rVV10 gives a 2D form of orthorhombic BaSeS (Cmcm) (layer count 1) a computed smallest direct gap of 1.577 eV. DFT-HSE06 predicts that the (010) surface of Cu2ZnSiS3Se (Cm) (7.4 Å film) has a computed smallest direct gap of 2.849 eV. DFT-HSE06 gives the (001) surface of LuBiO4 (P2/c) (10.8 Å film) a computed smallest direct gap of 2.583 eV. DFT-PBEsol predicts that K2PbSnAs2 (P3m1) has a computed smallest direct gap of 0.525 eV. DFT-HSE06 gives a (100) slab of Al2BP3 (~7 Å thick, indexed on the ordered crystal's axes, outermost P replaced by Sb) a computed smallest direct gap of 0.839 eV. HISS predicts that trigonal Rb2LiRhBr6 (P-3m1) has a computed smallest direct gap of 3.799 eV. DFT-HSE06 predicts that the (100) surface of Rb3Cd2Cl7 (I4/mmm) (7.8 Å film) has a computed smallest direct gap of 4.446 eV. optB88-vdW gives monoclinic In2HfCl2Br4 (C2/m) a computed smallest direct gap of 3.016 eV.